Calculations on TaAlSi [Fdd2, #43] with hybrid DFT (HSE06) yield a mean atomic volume of 15 Å³ per atom. With DFT (r2SCAN), we obtain for Hf6PtAl2 [P-62m] (-3% biaxial strain in the (11-20) plane) (remark: without LO-TO splitting) a maximum zone-center phonon frequency (no LO-TO splitting) of 341 cm^-1. Calculations on CaNbVO6 [Cm, #8] with DFT (r2SCAN) (remark: doubtful: the cell and its end members may not have kept one structure) yield a mixing enthalpy with respect to C2/m CaV2O6 and C2/m CaNb2O6 of 14.19 meV/atom. Calculations on Ba2Cu [P-3m1, #164] with DFT (PBEsol) yield a mean atomic volume of 45 Å³ per atom. When Zr3Si (Ti3P type, P42/n) is measured, the band gap is 0 eV (a metal, no gap). Calculations on Zr3Si [Pm-3n, #223] with MS-B86bl yield a calculated energy gap of 0.0 eV. Calculations on Cr8AlIn [P-1] with MACE-MPA-0 (machine-learned potential) (remark: not the ground state) yield an enthalpy of formation of 0.1 eV/atom. Calculations on SrRhNiGa2 [I-4m2, #119] with DFT (PBEsol) yield a D(E) averaged from about 0.2 eV below to about 0.2 eV above EF of 0.394 states/eV per atom, a Voigt–Reuss–Hill shear modulus of 40.94 GPa, a Young's modulus E in the Hill approximation of 104.9 GPa, a second-order elastic constant C11 of 131.1 GPa, a second-order elastic constant C12 of 64.10 GPa and a second-order elastic constant C13 of 57.56 GPa. With hybrid DFT (HSE06), we obtain for NbPdGa [I4mm, #107] a D(E) averaged from about 0.2 eV below to about 0.2 eV above EF of 0.331 states/eV per atom and an average band velocity magnitude at EF of 5.753 10⁵ m/s. Calculations on YMgRh2Ge2 [P-3m1, #164] with DFT (LDA) yield a mean atomic volume of 17 Å³ per atom. With hybrid DFT (HSE06), we obtain for NbCo2Cu [Fm-3m, #225] (same cell size and shape as NbCo2Al) a net magnetization of 0.9 Bohr magnetons per atom. In experiments on unstrained ZnS (2H, P63mc), the band gap is 3.91 eV (2 K, gap at Gamma). With TASK, we obtain for wurtzite ZnS [P63mc] (+2.25% uniaxial strain along [1-100], other dimensions held) a calculated minimum direct band gap of 3.802 eV. With DFT (r2SCAN), we obtain for W2IrRu [Cmmm] a mean atomic volume of 15 Å³ per atom. Calculations on ordered Ba0.25Sr0.75Te [P4/mmm, #123] with hybrid DFT (HSE06) yield a calculated minimum direct band gap of 2.391 eV. Calculations on Pt5IrGe2Si [Amm2, #38] with OFR2 yield a D(E) averaged from about 0.2 eV below to about 0.2 eV above EF of 0.293 states/eV per atom. With PET-OMat-S (machine-learned potential), we obtain for ordered Mg0.5Zn0.5PbSe2 [P-42m, #111] (same cell size and shape as MgCd2ZnSe4) (remark: without LO-TO splitting) a maximum zone-center phonon frequency (no LO-TO splitting) of 330 cm^-1. With PET-OMat-S (machine-learned potential), we obtain for B3As2Sb [I-4m2, #119] a mean atomic volume of 15 Å³ per atom.